Calculated properties

rev-vdW-DF2 predicts that tetragonal TiAg [#123] has a density of electronic states g(E) within roughly 0.4 eV on either side of the Fermi level of 1.243 states/eV per atom.
HSE06@PBE predicts that cubic Sr₂SbTaO₆ [#225] (6 GPa) has a theoretical minimum direct band gap of 2.154 eV.
MACE-MPA-0 (machine-learned potential) predicts that orthorhombic Ag₂CdZrSSe₃ [#38] (remark: without LO-TO splitting) has a top zone-centre optical mode of 281 cm⁻¹.
DFT (r2SCAN) predicts that monoclinic MoMnCl₅ [#15] has a volumetric mass density of 2.909 g/cc, a mean NN distance of 2.382 Å, a lattice parameter a of 9.523 Å, a unit cell dimension b of 9.558 Å, a lattice constant c of 9.495 Å and a β (conventional cell) of 119.9 deg.